Simulation summary

KHBr$_2$ (I4/mcm), Cl substituting for Br, 1 in 16; r2SCAN meta-GGA; substitution energy: -0.39 eV